Computed values

formula	case	theory	remark	enthalpy relative to the separated reactants at 298 K [kJ/mol]
intermediate of the gas-phase protolysis Ir(acac)(cod) + HI → Ir(cod)I + Hacac	singlet, whose only reacting bonds are the old Ir-O and the new Ir-I, off the path; Hacac: acetylacetone (enol), acac: acetylacetonate, cod: 1,5-cyclooctadiene	PBE0-D3(BJ)//ωB97X-D3(BJ)	not checked against measurements	-88.9